We ran GGA-PBEsol on the band of the antisymmetric Si-N stretch of N bonded to three Si (mixed with the skeletal bend at Si bonded to three C and N; the higher in wavenumber of 2 such; one mode per cell) at the reacting site after the step SiMe3(NMe2) → SiMe3* + NMe2* on bare β-Si3N4(0001) (1.5 nm² cell) (remark: such values missed their lab check in r2SCAN+rVV10; the product may have lower forms) and found that its ω$_{harm}$ is 902 cm⁻¹.
We ran r2SCAN+rVV10 on rev-vdW-DF2 geometries on an ordered monolayer of the phosphonic acid C11H26NO3P (R-PO(OH)2 → RPO3H* + H*, R = 11-aminoundecyl, H* on a surface anion) on clean GaN(10-10) surface (molecules packed at 2.43 per nm², 2 to a cell) (remark: not checked against measurements; protons moved, so the layer isn't quite the equation's product) and found that its reaction energy per molecule relative to the uncoated surface and gas-phase molecules (negative = favorable) is -6.35 eV.